{"formula": "PtAl2", "sg": "Fm-3m", "case": "Cl on Pt's site", "xc": "DFT-r2SCAN", "remark": "not checked against measurements", "ΔEf relative to the most stable Cl site (Pt-rich limit set by E_f = 0 for a native defect) [eV]": 0.12}